We ran r2SCAN+rVV10 on a-Se31Ge28As26Sb15 (remark: a learned potential made the glass; this method failed its lab check; its conductivities tend to be low) and found that its 600 K thermal conductivity by the Allen-Feldman (AF) method is 0.180 W/(m K).

When amorphous Zr69Si26Hf5 oxide is calculated with r2SCAN+rVV10 (remark: a learned potential made the glass; this method failed its lab check; its conductivities tend to be low), the 600 K thermal conductivity by the Allen-Feldman (AF) method is 1.04 W/(m K).

When amorphous Si94Al6 oxide is calculated with r2SCAN+rVV10 (remark: a learned potential made the glass; the cells have voids; this method failed its lab check; its conductivities tend to be low), the 100 K thermal conductivity by the Allen-Feldman (AF) method is 0.455 W/(m K), the 150 K thermal conductivity by the Allen-Feldman (AF) method is 0.640 W/(m K), the 200 K thermal conductivity by the Allen-Feldman (AF) method is 0.769 W/(m K), the 250 K thermal conductivity by the Allen-Feldman (AF) method is 0.862 W/(m K), the 400 K thermal conductivity by the Allen-Feldman (AF) method is 1.03 W/(m K) and the 500 K thermal conductivity by the Allen-Feldman (AF) method is 1.09 W/(m K).

When a-SiO2-MgO-Y2O3 (molar ratio 59.6:34:6.4) is calculated with r2SCAN+rVV10 (remark: a learned potential made the glass; this method failed its lab check; its conductivities tend to be low), the 600 K thermal conductivity by the Allen-Feldman (AF) method is 1.07 W/(m K).